First-principles data

LAK on r2SCAN geometries gives a Ga atom (neighbours O at 1.83, 1.91, 1.92, 1.99 and 2.16 Å; nearest metal Ga at 2.84 Å; 4.91 Å from the defect) at an O vacancy (charge +1; the missing O was bonded to 2 Ga and 1 Zn; nearest metals Ga at 1.4 Å, Ga at 1.8 Å, Zn at 2.6 Å, Ga at 3.5 Å and Zn at 3.6 Å) in amorphous gallium-zinc oxide (2:1 Ga:Zn) (remark: not checked against measurements; a learned potential made the glass; the isotropic part lacks core polarization; this form is never the stable one in HSE06) an isotropic ⁶⁹Ga hyperfine interaction A_iso of 11.8 MHz, a ⁶⁹Ga principal hyperfine coupling (smallest in magnitude) of 10.6 MHz, an intermediate-magnitude principal component of the gallium-69 hyperfine interaction of 10.9 MHz and a principal ⁶⁹Ga hyperfine coupling constant of largest magnitude of 13.8 MHz.